DFT results

tetragonal Sn3Ir4La2Ge (space group #115) | r²SCAN | real part of the dielectric function at 633 nm: -1.2 | imaginary permittivity ε″ at 633 nm: 17
rhombohedral RhAuF6 (space group #148) | r²SCAN | valence-band effective DOS at 300 K: 6.9e+20 per cm³ | splitting between the top valence band and the next same-spin band: 0.00 eV | magnitude of the VBM offset between spin channels: 0.08 eV
Ti5NbAl6 (space group Immm) | r²SCAN | main component Vzz of the EFG tensor at Nb: 2.53 ×10²¹ V/m² | Nb quadrupolar asymmetry parameter ηQ: 0.17 | abs(CQ) for Nb: 19.6 MHz | highest-frequency Nb NQR line: 3.25 MHz
ScVAs (space group Pnma) | r²SCAN | abs(CQ) for V: 3.06 MHz | highest-frequency V NQR line: 0.654 MHz | main component Vzz of the EFG tensor at As: -1.88 ×10²¹ V/m² | As quadrupolar asymmetry parameter ηQ: 0.07 | abs(CQ) for As: 14.1 MHz | highest-frequency As NQR line: 7.06 MHz